DFT results

LaScSe2 (R-3m), lattice fixed to that of YScSe2 / GGA-PBEsol / 300 K lattice-scattering resistivity in the basal plane: 18.83 uOhm cm / phonon contribution to the c-axis resistivity at room temperature: 17.02 uOhm cm / λ: 0.395 / electronic MFP λ_e (T = 300 K): 6.652 nm
YPdGe2 (R-3m) / r2SCAN meta-GGA / 300 K lattice-scattering resistivity in the basal plane: 22.67 uOhm cm / phonon contribution to the c-axis resistivity at room temperature: 23.23 uOhm cm / λ: 0.353 / electronic MFP λ_e (T = 300 K): 9.262 nm
Cu3Al (P63/mmc) / GGA-PBEsol / 300 K lattice-scattering resistivity in the basal plane: 4.969 uOhm cm / phonon contribution to the c-axis resistivity at room temperature: 3.348 uOhm cm / λ: 0.257 / electronic MFP λ_e (T = 300 K): 19.64 nm
Cu3AlS4 (I-42m) / r2SCAN meta-GGA / 300 K lattice-scattering resistivity in the basal plane: 38.78 uOhm cm / phonon contribution to the c-axis resistivity at room temperature: 39.03 uOhm cm / λ: 0.428 / electronic MFP λ_e (T = 300 K): 4.981 nm
CaPd2GeSi (I4mm) / r2SCAN meta-GGA / 300 K lattice-scattering resistivity in the basal plane: 23.66 uOhm cm / phonon contribution to the c-axis resistivity at room temperature: 16.50 uOhm cm / λ: 0.498 / electronic MFP λ_e (T = 300 K): 6.006 nm
Ti4SnC2Se (P-6m2), lattice fixed to that of Zr4SnC2Se / r2SCAN meta-GGA / 300 K lattice-scattering resistivity in the basal plane: 47.68 uOhm cm / λ: 0.411 / electronic MFP λ_e (T = 300 K): 3.529 nm
BaPdAu2 (R-3m) / r2SCAN meta-GGA (remark: doubtful) / 300 K lattice-scattering resistivity in the basal plane: 18.14 uOhm cm / phonon contribution to the c-axis resistivity at room temperature: 137.8 uOhm cm / λ: 0.589 / electronic MFP λ_e (T = 300 K): 5.854 nm
W2V4C5Si (P3m1) / r2SCAN meta-GGA / 300 K lattice-scattering resistivity in the basal plane: 97.64 uOhm cm / phonon contribution to the c-axis resistivity at room temperature: 2249 uOhm cm / λ: 0.925 / electronic MFP λ_e (T = 300 K): 1.655 nm